First-principles data

amorphous-phase InGaZnO<sub>4</sub>, O atom (bonded to 2 Ga and 1 Zn; 3.48 Å from the defect) at an O vacancy (charge +2; the missing O was bonded to 2 In, 1 Ga and 1 Zn; nearest metals Zn at 2.5 Å, In at 2.5 Å, Ga at 2.7 Å, In at 2.8 Å and Zn at 3.1 Å); HSE06 on r2SCAN geometries (remark: such values missed their lab check; a learned potential made the glass); C_Q(¹⁷O) 5.66 MHz
amorphous indium-gallium oxide (1:2 In:Ga), O atom (bonded to 3 Ga; 3.38 Å from the defect) at interstitial H (charge +1; as a hydroxyl; nearest metals Ga at 2.3 Å, In at 2.5 Å, Ga at 2.7 Å, Ga at 2.8 Å and In at 3.1 Å); LAK on r2SCAN geometries (remark: such values missed their lab check; a learned potential made the glass; the sign means little, as η is near 1); C_Q(¹⁷O) 4.32 MHz
amorphous indium-zinc oxide (1:2 In:Zn), O atom (bonded to 1 In and 3 Zn; to 2 In and 2 Zn without the defect; 1.89 Å from the defect) at an O vacancy holding one H (charge -1; as H on metal; the missing O was bonded to 2 In and 2 Zn; nearest metals Zn at 1.9 Å, Zn at 2.0 Å, In at 2.2 Å, In at 2.4 Å and Zn at 3.3 Å); LAK on r2SCAN geometries (remark: such values missed their lab check; a learned potential made the glass; it may ionize in a larger cell; metals trap two of the electrons, and in HSE06 such forms are almost never as stable as charge +1; the sign means little, as η is near 1); C_Q(¹⁷O) 3.23 MHz
amorphous indium-zinc oxide (1:5 In:Zn), O atom (bonded to 1 In and 3 Zn; 2.97 Å from the defect) at interstitial H (charge +1; as a hydroxyl; nearest metals Zn at 2.3 Å, Zn at 2.4 Å, Zn at 2.4 Å, Zn at 2.5 Å and Zn at 2.9 Å); LAK on r2SCAN geometries (remark: such values missed their lab check; a learned potential made the glass; includes a lasting rearrangement of the glass); C_Q(¹⁷O) 2.44 MHz